formula & symmetry & case & method & result \\
\hline
orthorhombic CoPtSn$_{8}$ & C222 & - & PBEsol+DMFT & max. long-lived d moment (PM state) 0.133 μ_B; largest equal-time local magnetic moment of any d shell 1.374 μ_B; quasiparticle mass renormalization 1.100 \\
B2 PdAl & Pm$\bar{3}$m & point defect Sn$_{\mathrm{Pd}}$, 3.12% Sn & HSE & density of states within about 0.4 eV of the Fermi energy 0.249 states/eV per atom \\
rhombohedral Ga$_{2}$Al$_{3}$PAs$_{4}$ & R3m & - & PET-MAD-S 1.6 (machine-learned potential) & bulk elastic modulus 69 GPa \\
orthorhombic Sc$_{3}$Cu$_{2}$Ga$_{9}$ & Immm & point defect v$_{\mathrm{Cu}}^{0}$, 42-atom cell & r²SCAN & density of states within about 0.4 eV of the Fermi energy 0.335 states/eV per atom \\